## monoclinic B5CaO10Tl (P21/c, monoclinic), (11-1) surface
r2SCAN meta-GGA results
surface energy: 0.76 J/m2

## calcite-type indium(III) borate, (10-14) surface, atoms: relaxed in HSE06, against: InP
band alignment (HSE06, as a correction to r2SCAN+rVV10) results
barrier for electrons from InP by HSE06: 0.44 eV
barrier for holes from InP by HSE06: 2.93 eV
limiting barrier from InP by HSE06: 0.44 eV

## triclinic Hf7N2O11 (P1, triclinic)
r2SCAN+rVV10 results
formation energy: -3.49 eV/atom

## tetragonal InLiTe (P4/nmm, tetragonal)
r2SCAN+rVV10 results
magnetic moment: 0.00 μB/atom

## TiBrCl (R3m)
r2SCAN+rVV10 results
density: 3.77 g/cm³
energy above competing phases: 22 meV/atom
cohesive energy: 4.17 eV/atom

## tetragonal Ba3O6Zr2 (I4/mmm, tetragonal)
r2SCAN meta-GGA results
bulk modulus: 100 GPa

## orthorhombic BeTe2Zn (Pna21, orthorhombic)
HSE06 hybrid DFT results
calculated least direct gap: 2.78 eV
calculated band gap with spin-orbit coupling: 2.46 eV

## Cr3H3SiCO6 (P-3)
r2SCAN+U+rVV10 results
density: 3.29 g/cm³
energy above competing phases: 37 meV/atom